DFT results

B segregated to the coincidence interface between Ru(0001) and N-terminated TaN(0001) in the WC structure, areal solute density 1/1.01 nm⁻², commensurate 16:13 surface cells, θ = 13.9°, ε(TaN) = 2.2%, 2.2%
functional: DFT-r2SCAN
remark: not checked against measurements; an idealized interface, with no sites tried inside the TaN
minimum segregation energy over all sites, relative to an interstitial site in bulk Ru (negative if bound): -0.76 eV

C-doped Σ7 (21-30)[0001] symmetric tilt grain boundary of hcp Ru, Ru-site substitution at the site of greatest compression, GB area per solute 0.61 nm²
functional: DFT-r2SCAN
remark: this method missed its lab check; the solute relaxes over 1 Å off that site
segregation energy from interstitial solution in bulk ruthenium (negative when the solute is bound): -0.43 eV